With r2SCAN+rVV10, we obtain for indium gallium aluminum antimonide (InGaAlSb3) in Imm2, #44 a crystal density of 5.21 g/cm³, an E_compound − E_competing phases of 13 meV/atom and an E_coh per atom of 3.17 eV per atom. With DFT-r2SCAN, we obtain for diiron silicide in P-3m1, #164 a crystal density of 7.33 g/cm³, an E_compound − E_competing phases of 28 meV/atom, an E_coh per atom of 4.87 eV per atom and a N(EF) of 0.27 per eV per atom. In experiments on Fe2Si (phase not stated), the density is 7 g/cm³. With DFT-r2SCAN, we obtain for manganese cobalt germanide (MnCo4Ge6) in I-42m, #121 a crystal density of 7.61 g/cm³, an E_compound − E_competing phases of 66 meV/atom, an E_coh per atom of 4.20 eV per atom and a N(EF) of 0.28 per eV per atom. With r2SCAN+rVV10, we obtain for thallium mercury telluride (Tl2Hg3Te4) in C2/c, #15 a crystal density of 8.72 g/cm³, an E_compound − E_competing phases of -18 meV/atom and an E_coh per atom of 2.12 eV per atom.